{"formula": "Ta₂Ru₅Co", "sg": "P4/mmm, tetragonal", "case": "+3% equibiaxial strain in (100), other strain components zero", "xc": "BEEF-vdW", "density of states within about 0.2 eV of the Fermi level [states/eV per atom]": 1.274}
{"formula": "Ti2Pd2Co2ZnAl", "sg": "P-4m2", "xc": "GGA-PBEsol", "volume [Å³/atom]": 13}
{"formula": "AlTeF", "sg": "P1̄, triclinic", "xc": "rev-vdW-DF2", "density [g/cm³]": 4.216, "mean distance to the nearest neighbour [Å]": 2.105, "lattice constant a [Å]": 4.044, "lattice constant b [Å]": 5.535, "lattice constant c [Å]": 6.563, "mean distance from the Al site to its first shell of neighbours [Å]": 1.821}
{"formula": "CoSn", "sg": "Pm3̄m, cubic", "case": "fixed CoAl cell", "xc": "HSE", "density of states within about 0.2 eV of the Fermi level [states/eV per atom]": 0.446, "elastic constant C11 [GPa]": 526.3, "elastic constant C12 [GPa]": 557.3, "elastic constant C44 [GPa]": 164.0}
{"formula": "NiCu₁₀Al₃", "sg": "P3m1, trigonal", "xc": "WC", "density of states within about 0.4 eV of the Fermi level [states/eV per atom]": 0.416}
{"formula": "In₂BiSb", "sg": "P4̄m2, tetragonal", "xc": "PBEsol+D3", "calculated band gap [eV]": 0.0}
{"formula": "Rb₃CrS₄", "sg": "I4̄3m, cubic", "xc": "SevenNet-l3i5 (machine-learned potential)", "remark": "without LO-TO splitting", "highest zone-center phonon frequency [cm-1]": 461}
{"formula": "Ti₂TaCu₃", "sg": "Cmmm, orthorhombic", "case": "fixed Ti₂TaAl₃ cell", "xc": "r²SCAN", "mean distance to the nearest neighbour [Å]": 2.792, "mean distance from the Cu site to its 12 nearest neighbours [Å]": 2.838}
{"formula": "CaCdMg4Cu4", "sg": "P-1", "xc": "PET-OMat-S (machine-learned potential)", "formation energy [eV/atom]": -0.1}
{"formula": "PbTaO₃", "sg": "Pm3̄m, cubic", "xc": "LDA", "density of states within about 0.4 eV of the Fermi level [states/eV per atom]": 0.386}
{"formula": "Ag₂AlGaO₄", "sg": "C2/m, monoclinic", "xc": "r2SCAN0", "calculated band gap [eV]": 3.5}
{"formula": "HgMg2Te3", "sg": "Imm2", "xc": "SG4", "calculated band gap [eV]": 1.2}
{"formula": "C₂₂H₁₈Cl₂N₂Pd", "sg": "P1̄, triclinic", "case": "at a pressure of 4 GPa", "xc": "mTASK", "calculated band gap [eV]": 3.1}
{"formula": "Pb2SnMg2Se5", "sg": "I4mm", "xc": "r²SCAN", "lattice constant a [Å]": 4.209, "lattice constant c [Å]": 29.52, "density [g/cm³]": 6.200, "mean distance to the nearest neighbour [Å]": 2.758}
{"formula": "W₂RuCu", "sg": "P4/mmm, tetragonal", "xc": "PET-OMat-S (machine-learned potential)", "lowest optical phonon at the zone centre (negative if imaginary) [cm⁻¹]": 108.1}
{"formula": "YCuO₃", "sg": "Pm3̄m, cubic", "xc": "GGA-PBEsol", "volume [Å³/atom]": 10}